First-principles data

Ga adatom on free-standing single-layer 1T-PtSe$_2$ with a V_Pt monovacancy by RPBE on r²SCAN+rVV10 geometries (remark: the same calculation in r2SCAN+rVV10 missed its lab check) -> E$_{TS}$ (through-sheet penetration, free atom = 0) -1.39 eV, saddle-point energy for permeation through the sheet, relative to an adatom on the pristine sheet -0.18 eV
single Re atom on freestanding 1T-TiS$_2$ monolayer with two S vacancies at nearest sites on opposite faces by HSE06+rVV10 on r²SCAN+rVV10 geometries (remark: the same calculation in r2SCAN+rVV10 missed its lab check; includes a lasting relaxation of the sheet; the empty opening is metastable) -> E$_{TS}$ (through-sheet penetration, free atom = 0) -3.43 eV, saddle-point energy for permeation through the sheet, relative to an adatom on the pristine sheet 0.86 eV
one N atom on free-standing 1H-MoS$_2$ monolayer containing one O_S substitution in the upper S sublayer by HSE06-D3(BJ) on r²SCAN+rVV10 geometries (remark: r2SCAN+rVV10 missed the one such barrier measured; partly strain, at r2SCAN+rVV10's lattice constant) -> relative energy ΔE at the permeation TS (vs. free atom) 0.39 eV, through-sheet TS energy relative to ½ N$_2$ 5.26 eV, saddle-point energy for passage through the sheet, relative to the pristine-sheet adatom 1.43 eV
free-standing 1H-WS$_2$ monolayer with one top-face S monovacancy and a single F atom on the sheet by HSE06-D3(BJ) on r²SCAN+rVV10 geometries (remark: r2SCAN+rVV10 missed the one such barrier measured; bonds of the sheet break open; partly strain, at r2SCAN+rVV10's lattice constant) -> relative energy ΔE at the permeation TS (vs. free atom) 2.48 eV, through-sheet TS energy relative to ½ F$_2$ 3.24 eV, saddle-point energy for passage through the sheet, relative to the pristine-sheet adatom 3.52 eV
one Se atom on free-standing graphene with a divacancy whose 4 rim atoms each carry one H by r²SCAN+rVV10 (remark: r2SCAN+rVV10 missed the one such barrier measured) -> relative energy ΔE at the permeation TS (vs. free atom) 1.02 eV
one Si atom on a suspended, one-atom-thick h-BN sheet with a divacancy by HSE06-D3(BJ) on r²SCAN+rVV10 geometries (remark: r2SCAN+rVV10 missed the one such barrier measured; partly strain, at r2SCAN+rVV10's lattice constant) -> relative energy ΔE at the permeation TS (vs. free atom) -8.73 eV, saddle-point energy for passage through the sheet, relative to the pristine-sheet adatom -7.95 eV
one C atom on free-standing graphene with a V$_6$ pore formed by removing one hexagonal ring by r²SCAN+rVV10 (remark: not checked against measurements; roughly relaxed, and needn't be a minimum or a saddle) -> energy relative to the free atom held at the neck of the widest channel -1.62 eV